DFT results

compound  space group  system  theory  remark  result
SnPdNiAg  P3m1  -  DFT (LDA)  -  N(E) within ~0.4 eV of E_F 0.478 states/eV per atom
SnS2  -  sheet  DFT (LDA)  -  conduction band minimum below the vacuum level 5.54 eV
AgNbO3  R-3c  -  LAK  doubtful: it includes the strain energy of another functional's geometry  heat of formation -2.09 eV/atom
Ge2SbBiSe5  -  sheet, two layers, parallel, Se over Sb  RPBE  doubtful  VBM depth below vacuum 4.76 eV
ordered CuAl0.5In0.5O2  P3m1  superlattice with 2/2 periodicity  DFT (LDA)  doubtful  N(E) within ~0.4 eV of E_F 0.478 states/eV per atom
PtIr  R-3m  superlattice with 1/1 periodicity  DFT (PBEsol)  -  calculated energy band gap 0.00 eV
Ga4SbPAs2  Pc  2 + 2 superlattice  PET-OMat-S (machine-learned potential)  -  VRH shear modulus G 37.88 GPa; Hill-averaged Young's modulus 93.18 GPa
FeHgSb2  P-3m1  -  DFT (PBE)  -  N(E) within ~0.4 eV of E_F 0.784 states/eV per atom; spin polarization near the Fermi level -53.93 %; maximum local spin moment 1.331 Bohr magnetons
NbTaHfC3  P3m1  -  DFT (r2SCAN)  -  calculated energy band gap 0.00 eV
CoPdGeSi  Pm  -  DFT (PBEsol)  -  avg. distance from Co to its 10 NNs 2.589 angstrom
Ag2AlTa  Pccm  superlattice with 2/2 periodicity  EAM (force field)  doubtful: it relaxed to a cell whose proportions differ from the given one's by over 8%  V/N 18.3 Å^3/atom
ordered In0.5Ga0.5Se  -  isolated sheet, 180°-twisted bilayer, Se-on-In stacking  PBE0@PBE  -  calculated direct gap E_g,dir 2.403 eV
ordered In0.5Al0.25Ga0.25Sb  Pm  superlattice with 1/1 periodicity  DFT (r2SCAN)  -  heat of formation -0.22 eV/atom
NiPtCoMn  Pmmm  -  DFT (PBE)  -  net magnetic moment μ 1.42 μB/atom
Si6GeCSn4  Pmn2_1  superlattice with 2/2 periodicity  DFT (PBEsol)  -  V/N 22.5 Å^3/atom
CuCo  P4/mmm  superlattice with 1/1 periodicity  DFT (PBEsol)  -  N(E) within ~0.4 eV of E_F 1.062 states/eV per atom; spin polarization near the Fermi level -70.06 %; maximum local spin moment 1.777 Bohr magnetons
WSSe  -  isolated sheet, bilayer, 180° twist, S above a hollow site  DFT (LDA)  doubtful  VBM depth below vacuum 4.69 eV
ordered Ba0.5Sr0.5Hf0.5Zr0.5O3  R-3m  superlattice with 2/2 periodicity  DFT (PBEsol)  -  V/N 14.2 Å^3/atom
bulk Janus 3R-MoSSe  -  -  PBE+D3(BJ)  -  heat of formation -0.84 eV/atom
WS2  -  isolated sheet, 180°-twisted bilayer, S-on-S stacking  r2SCAN+rVV10  -  conduction band minimum below the vacuum level 3.92 eV
AuAg  P4/mmm  superlattice with 3/3 periodicity  DFT (PBEsol)  -  ρ 15.08 g cm⁻³; mean nearest-neighbour (NN) spacing 2.866 angstrom; lattice parameter a 2.867 angstrom; c lattice constant 12.25 angstrom; avg. distance from Au to its 12 NNs 2.881 angstrom; avg. distance from Ag to its 12 NNs 2.867 angstrom
NbWMo2C2Si2  P3m1  2 + 2 superlattice  DFT (r2SCAN)  -  heat of formation -0.12 eV/atom
MoTa2  Fmmm  -  DFT (PBE)  -  heat of formation -0.07 eV/atom
ordered Ta0.5Nb0.5Sb2  P2/c  superlattice with 2/2 periodicity  PET-OMAD-S (machine-learned potential)  -  heat of formation -0.26 eV/atom